Simulation summary

According to transition-state theory on optB88-vdW//r2SCAN+rVV10, the reaction Ru(dmbd)(CO)2* + H2 → RuH(CO)2(dmbd·H)* on amorphous Si3N4 with 4.3 NH2 and 4.3 NH per nm², carrying the product of Ru(dmbd)(CO)3 → Ru(dmbd)(CO)2* + CO (1.16 nm² cell, gas at 10 Pa) (remark: not checked against measurements; a higher saddle may lie on the way; its edge-sharing tetrahedra may be unusually reactive; one patch of a glass that a learned potential made; the slab has a lower form) has a log10 of the forward rate constant from the adsorbed state (s⁻¹) at 250 °C of 1.0.
At the transition-state theory on ωB97M-V//r2SCAN+rVV10 level, the reaction benzaldehyde → C7H6O(CH3)* (in which the surface's Si-C bond parts, with what it took from the surface in brackets) on methylated amorphous SiO₂ with 2.8 Si-CH₃/nm² and 1.4 OH/nm² (model of SiOCH) (1.45 nm² cell, gas at 10 Pa) (remark: r2SCAN+rVV10 missed its lab check on sticking probabilities; a lower, reacted state exists; one patch of a glass that a learned potential made; the slab may have a lower form; with estimated vibrations) shows a log10 of the forward rate constant from the adsorbed state (s⁻¹) at 250 °C of -18.4.
At the transition-state theory on rev-vdW-DF2//r2SCAN+rVV10 level, the reaction HfCp(NMe2)3 → Hf(C5H5)(NMe2)2* + NMe2* (HfCp(NMe2)3 = (cyclopentadienyl)tris(dimethylamido)hafnium) on bare Ru(0001) (1.01 nm² cell, gas at 10 Pa) (remark: this method missed its lab check on sticking probabilities; crowded by its periodic images; with estimated vibrations) shows a log10 of the forward rate constant from the adsorbed state (s⁻¹) at 250 °C of 4.5.
According to transition-state theory on ωB97M-V//r2SCAN+rVV10, the reaction O-[C3H9Si]* + Ru(EtCp)2 → O-Ru(EtCp)* + [C3H9Si]EtCp (Ru(EtCp)2 = bis(ethylcyclopentadienyl)ruthenium) at a full inhibitor layer of (dimethylamino)trimethylsilane (bound by SiMe3(NMe2) + H* → SiC3H9* + C2H7N; 2.5 per nm²) on amorphous HfO₂ with 6.7 OH per 100 Å² of surface (1.19 nm² cell, gas at 10 Pa) (remark: not checked against measurements; from a constrained structure, not a true saddle; one patch of a glass that a learned potential made; with estimated vibrations) has a log10 of the forward rate constant from the adsorbed state (s⁻¹) at 250 °C of -37.4.
At the transition-state theory on HSE06-D3(BJ)//r2SCAN+rVV10 level, the reaction O-H* + AlMe2(OiPr) → O-AlMe(OiPr)* + CH4 (AlMe2(OiPr) = isopropoxodimethylaluminium) at a full inhibitor layer of (dimethylamino)trimethylsilane (bound by SiMe3(NMe2) + H* → SiC3H9* + C2H7N; 2.7 per nm²), less one molecule per cell, on amorphous Al2O3 with 7.2 OH per nm² (1.11 nm² cell, gas at 10 Pa) (remark: not checked against measurements; one patch of a glass that a learned potential made; the slab has a lower form; with estimated vibrations) shows a log10 of the forward rate constant from the adsorbed state (s⁻¹) at 250 °C of 7.1.